Computed values

Q: What does r²SCAN give for CuInBr4 in I-4 (remark: doubtful)?
A: The orientationally averaged effective hole mass (harmonic average) is 2.390 m_0.

Task: estimate the HISS result for Zn7Al in Fm-3m.
Answer: theoretical band-gap energy 0.00 eV

Q: What does GAM give for calcium iridium gallium oxide (Ca2IrGaO6) in No. 12 (remark: doubtful: it includes the strain energy of another functional's geometry)?
A: The formation enthalpy is -1.60 eV atom⁻¹.

Q: What does GGA-PBEsol give for AlPO4 in P6422 (-2% biaxial strain in the (0001) plane)?
A: The strain energy per atom is 4.338 meV per atom and the average in-plane normal stress (+ tensile, − compressive) is -2.261 GPa.